Computed values

* rutile GeO2 (P42/mnm), +2% uniaxial strain along [001], other dimensions held: GGA-PBEsol calculated Eg (direct) 1.215 eV [experiment: unstrained GeO2 (rutile, P42/mnm): band gap = 4.68 eV]
* GaIn2Ni3Ti3 (Amm2): r²SCAN average distance from In to its 4 nearest neighbors 2.592 Å
* CsSbS2 (R3m): HSE calculated bandgap 1.26 eV
* Zn3CdTe4 (P-43m): rev-vdW-DF2 ΔEf -0.41 eV atom⁻¹
* α-ThSi2-type LaSi2 (I41/amd): r²SCAN (remark: without LO-TO splitting) maximum zone-center phonon frequency (no LO-TO splitting) 426 1/cm
* Sc3InN4 (Pmmn): DFT-LDA calculated Eg (direct) 0.527 eV
* Zr3Ti3CoSe2 (P-62m): r2SCAN+rVV10 average DOS within approximately ±0.2 eV of the Fermi level 0.633 states/eV per atom
* L12 SnPt3, +1% equibiaxial strain in (111): GGA-PBEsol softest optical mode frequency at q = 0 (negative if unstable) 83.91 1/cm
* In2SnTi5O2 (I4/mmm): GGA-PBEsol (remark: doubtful: the cell and its end members may not have kept one structure) E_mix (ref. Ti3InO and Sn3InO, both Pm-3m) 5.189 meV/atom
* CuAu2SbSe4 (I-42m), external pressure of 0.5 GPa: r2SCAN+SOC average DOS within approximately ±0.2 eV of the Fermi level 0.429 states/eV per atom
* PdB (P4/nmm): PBEsol+SOC (remark: doubtful: the k-mesh, or the interpolation on it, may be too coarse) average DOS within approximately ±0.2 eV of the Fermi level 0.254 states/eV per atom, Fermi-surface average of vF 4.483 10⁵ m/s
* K2SiH6 (P-3m1): PET-OMat-S+D3(BJ) (machine-learned potential) Voigt–Reuss–Hill shear modulus 16.30 GPa, aggregate Young's modulus Y (VRH) 39.94 GPa, elastic stiffness constant C11 58.45 GPa, elastic stiffness constant C12 14.37 GPa, elastic stiffness constant C13 10.83 GPa, elastic stiffness constant C33 35.78 GPa
* Mo3Ir (Pm-3n), +2% uniaxial strain along [111]: r²SCAN softest optical mode frequency at q = 0 (negative if unstable) 80.71 1/cm
* TiSc2Te4 (Cmmm), lattice parameters set to Sc2HfTe4 values: HSE12 average DOS within approximately ±0.2 eV of the Fermi level 0.179 states/eV per atom, spin polarisation near the Fermi level 59.72 %, largest atomic spin magnetic moment 1.462 Bohr magnetons
* Cu3Pt2 (C2/m): r2SCAN+rVV10 average DOS within approximately ±0.2 eV of the Fermi level 0.511 states/eV per atom
* TlSbF4 (C2), +1% equibiaxial strain in (001): r²SCAN softest optical mode frequency at q = 0 (negative if unstable) 42.90 1/cm